Simulation summary

CrIBr₂ in P1 by r²SCAN+rVV10 → maximum local magnetic moment 2.90 μ_B, J_s 0.30 T, energetic preference for ferromagnetism over the lowest-lying alternative ordering 2.3 meV per magnetic atom
LuTiGe in I4/mmm by r²SCAN → maximum local magnetic moment 0.97 μ_B, J_s 0.33 T, magnitude of the spin polarisation P at the Fermi energy 52 %, energetic preference for ferromagnetism over the lowest-lying alternative ordering 50 meV per magnetic atom
Sr₂RuTaO₆ in C2/m by r²SCAN → maximum local magnetic moment 0.61 μ_B, J_s 0.09 T, magnitude of the spin polarisation P at the Fermi energy 100 %, energetic preference for ferromagnetism over the lowest-lying alternative ordering 40 meV per magnetic atom
LaMnSb₂ in P4/nmm by r²SCAN (remark: the magnetic order is undecided) → maximum local magnetic moment 4.17 μ_B, J_s 0.00 T, magnitude of the spin polarisation P at the Fermi energy 0.0 %, energetic preference for ferromagnetism over the lowest-lying alternative ordering -1 meV per magnetic atom
CuPd2Cl6 in P-1 by r²SCAN+rVV10 → maximum local magnetic moment 0.57 μ_B, J_s 0.00 T, energetic preference for ferromagnetism over the lowest-lying alternative ordering -2.5 meV per magnetic atom
LiCr₂F₆ in P321 by r²SCAN+U → maximum local magnetic moment 3.15 μ_B, J_s 0.57 T, energetic preference for ferromagnetism over the lowest-lying alternative ordering -2 meV per magnetic atom
TlBiFeO₃Br in P4/nmm by r²SCAN+U+rVV10 → maximum local magnetic moment 3.64 μ_B, J_s 0.00 T, energetic preference for ferromagnetism over the lowest-lying alternative ordering -96 meV per magnetic atom
orthorhombic perovskite CsEuBr3 in Pnma by GGA-PBE → maximum local magnetic moment 6.87 μ_B, J_s 0.39 T, energetic preference for ferromagnetism over the lowest-lying alternative ordering 1 meV per magnetic atom
Lu₂YFe₃Al₃ in R-3m by r²SCAN → maximum local magnetic moment 2.69 μ_B, J_s 0.31 T, magnitude of the spin polarisation P at the Fermi energy 14 %, energetic preference for ferromagnetism over the lowest-lying alternative ordering -17 meV per magnetic atom
RbFe₃O₆ in P6₃/m by r²SCAN+U (remark: the magnetic order is undecided) → maximum local magnetic moment 3.93 μ_B, J_s 0.23 T, energetic preference for ferromagnetism over the lowest-lying alternative ordering -27 meV per magnetic atom
Co₂BeB₃ in P6/mmm by r²SCAN → maximum local magnetic moment 0.81 μ_B, J_s 0.39 T, magnitude of the spin polarisation P at the Fermi energy 36 %, energetic preference for ferromagnetism over the lowest-lying alternative ordering 20 meV per magnetic atom
MgNi₄O₈ in R-3m by r²SCAN+U → maximum local magnetic moment 1.70 μ_B, J_s 0.00 T, energetic preference for ferromagnetism over the lowest-lying alternative ordering -5 meV per magnetic atom